We ran HISS on the point defect Pb_Ga in monoclinic Ga2O3 (on the Ga site with 6 O neighbours at a mean 2.00 Å, net spin 1 μB at charge 0 and 0 μB at charge -1) (remark: one charge is never the lowest (negative U); such values missed their lab check) and found that its reorganization energy in charge state 0, from the optimized geometry of charge state -1 is 1.22 eV, its electron–phonon coupling strength (Huang–Rhys factor) in charge state 0, from the geometry of charge state -1 is 27, its effective phonon energy ħΩ in charge state 0, along the 0/-1 configuration coordinate is 40 meV, its reorganization energy in charge state -1, from the optimized geometry of charge state 0 is 1.23 eV, its electron–phonon coupling strength (Huang–Rhys factor) in charge state -1, from the geometry of charge state 0 is 28 and its effective phonon energy ħΩ in charge state -1, along the 0/-1 configuration coordinate is 38 meV.

We ran HISS on H_i-O_i in m-HfO2 (net spin 0 μB at charge +1 and 1 μB at charge 0, in a metastable form at charge 0) (remark: a lower electronic state was found; one charge is never the lowest (negative U); from an extrapolated curve; such values missed their lab check) and found that its reorganization energy in charge state 0, from the optimized geometry of charge state +1 is 4.36 eV and its electron–phonon coupling strength (Huang–Rhys factor) in charge state 0, from the geometry of charge state +1 is 120.

We ran HISS on the point defect Pd_C in cubic diamond (C) (net spin 1 μB at charge +1 and 2 μB at charge 0) (remark: the spin is unsure; such values missed their lab check) and found that its reorganization energy in charge state +1, from the optimized geometry of charge state 0 is 0.30 eV, its electron–phonon coupling strength (Huang–Rhys factor) in charge state +1, from the geometry of charge state 0 is 8.8, its effective phonon energy ħΩ in charge state +1, along the +1/0 configuration coordinate is 35 meV, its reorganization energy in charge state 0, from the optimized geometry of charge state +1 is 0.26 eV, its electron–phonon coupling strength (Huang–Rhys factor) in charge state 0, from the geometry of charge state +1 is 8.0 and its effective phonon energy ħΩ in charge state 0, along the +1/0 configuration coordinate is 33 meV.

We ran DD-RSH-CAM on the point defect Ni_Ge in zinc-blende Ge0.5Si0.5 (remark: unreliable, as a larger cell changes the relaxation energy greatly; this method missed its lab check on levels) and found that its dFC (electron capture, initial charge state 0) is 0.15 eV.

We ran HISS on the point defect V_Zn in zinc-blende ZnS [F-43m, No. 216] (net spin 0 μB at charge 0 and 1 μB at charge -1) (remark: one charge is never the lowest (negative U); such values missed their lab check) and found that its reorganization energy in charge state -1, from the optimized geometry of charge state 0 is 2.65 eV.

When the point defect N_O in θ-Al2O3 (on the O site with 3 Al neighbours at a mean 1.79 Å, net spin 0 μB at charge +1 and 1 μB at charge 0) is calculated with DD-r2SCAN (remark: a lower electronic state was found; such values missed their lab check), the reorganization energy in charge state +1, from the optimized geometry of charge state 0 is 2.29 eV, the electron–phonon coupling strength (Huang–Rhys factor) in charge state +1, from the geometry of charge state 0 is 26, the effective phonon energy ħΩ in charge state +1, along the +1/0 configuration coordinate is 84 meV, the reorganization energy in charge state 0, from the optimized geometry of charge state +1 is 4.98 eV, the electron–phonon coupling strength (Huang–Rhys factor) in charge state 0, from the geometry of charge state +1 is 100 and the effective phonon energy ħΩ in charge state 0, along the +1/0 configuration coordinate is 46 meV.

When Mg_Ga-Zn_Ga in GaN (net spin 2 μB at charge 0 and 1 μB at charge -1) is calculated with DFT-HSE06 (remark: depends on the cell's size; such values missed their lab check), the reorganization energy in charge state 0, from the optimized geometry of charge state -1 is 0.16 eV, the electron–phonon coupling strength (Huang–Rhys factor) in charge state 0, from the geometry of charge state -1 is 2.4, the effective phonon energy ħΩ in charge state 0, along the 0/-1 configuration coordinate is 24 meV, the reorganization energy in charge state -1, from the optimized geometry of charge state 0 is 0.19 eV, the electron–phonon coupling strength (Huang–Rhys factor) in charge state -1, from the geometry of charge state 0 is 2.8 and the effective phonon energy ħΩ in charge state -1, along the 0/-1 configuration coordinate is 37 meV.

We ran DD-r2SCAN on Zn_Ga-V_As in GaAs (net spin 0 μB at charge +2 and 1 μB at charge +1) (remark: one charge is never the lowest (negative U); such values missed their lab check) and found that its reorganization energy in charge state +2, from the optimized geometry of charge state +1 is 0.55 eV, its electron–phonon coupling strength (Huang–Rhys factor) in charge state +2, from the geometry of charge state +1 is 43, its effective phonon energy ħΩ in charge state +2, along the +2/+1 configuration coordinate is 13 meV, its reorganization energy in charge state +1, from the optimized geometry of charge state +2 is 0.39 eV, its electron–phonon coupling strength (Huang–Rhys factor) in charge state +1, from the geometry of charge state +2 is 31 and its effective phonon energy ħΩ in charge state +1, along the +2/+1 configuration coordinate is 12 meV.